## ScRh2Si2 (I4/mmm), Ag substituting for Rh, 1 in 10
AM05 results
N(E) within ~0.4 eV of E$_F$: 0.481 states/eV per atom

## Se4 Sn1 Ti1 (C2/m, No. 12), 2D sheet, 1-layer-thick film
HSE06+D3(BJ) results
N(E) within ~0.2 eV of E$_F$: 0.161 states/eV per atom

## G-phase MnAl$_{12}$
LDA results
N(E) within ~0.4 eV of E$_F$: 0.297 states/eV per atom

## Li2 Tl1 (Cmcm, No. 63), silver on the thallium site, site fraction 1/12
MS-PBEl results
N(E) within ~0.4 eV of E$_F$: 0.291 states/eV per atom

## Cr2 Ti1 (Fd-3m, No. 227), vanadium on the titanium site, site fraction 1/8
HSE06 results
N(E) within ~0.4 eV of E$_F$: 0.376 states/eV per atom

## ordered PdTe$_{0.5}$Se$_{1.5}$ (Pc, No. 7), neutral palladium monovacancy (next to 4 Se and 2 Te), 24-atom host supercell, chemical potentials taken from the elemental phases
HSE06 results
remark: doubtful: it includes the strain energy of another functional's geometry
E$_f$: 0.72 eV

## 2H-YCuO2 (P63/mmc), Si substituting for Cu, 1 in 8
r²SCAN+rVV10 results
total spin magnetic moment of the cell: 1 μ_B
maximum spin magnetic moment on a single atom: 0.085 μ_B

## Cu1 Ga1 Hf1 Pd1 (F-43m, No. 216)
PBEsol results
bulk modulus B: 161 GPa

## orthorhombic perovskite KNbO$_3$, carbon on the oxygen site (6-fold site), site fraction 1/18
PBEsol results
computed maximum gap around the Fermi energy: 0.906 eV
computed HOMO-LUMO energy gap ΔE$_{HL}$: 0.906 eV

## Ag2 Mg3 Rh1 (P-3m1, No. 164), neutral magnesium-on-rhodium antisite, supercell of 48 atoms
TM results
N(E) within ~0.4 eV of E$_F$: 0.341 states/eV per atom

## Ga1 K1 Se2 (C2/c, No. 15), arsenic on the selenium site, site fraction 1/16
SCAN+rVV10 results
total spin magnetic moment of the cell: 1 μ_B
maximum spin magnetic moment on a single atom: 0.353 μ_B

## Au3 Pd8 (C2/m, No. 12)
r2SCAN results
lattice parameter a: 8.893 Å
b-axis length: 3.950 Å
unit-cell parameter c: 10.13 Å

## Al2 C1 N3 O2 Ti8 (Cm, No. 8)
HSE06 results
remark: doubtful: it includes the strain energy of another functional's geometry
E$_f$: -1.65 eV/atom

## CuAl5 (P4/mmm)
LDA results
N(E) within ~0.4 eV of E$_F$: 0.348 states/eV per atom

## As3 S2 Sc6 Se1 (C2/m, No. 12), neutral scandium monovacancy (next to 3 As and 3 S), supercell of 36 atoms
HSE06 results
N(E) within ~0.4 eV of E$_F$: 0.260 states/eV per atom

## PdF2-type CoF$_2$, neutral fluorine monovacancy, supercell of 24 atoms
HISS results
remark: not the ground state
total spin magnetic moment of the cell: 23 μ_B
maximum spin magnetic moment on a single atom: 2.759 μ_B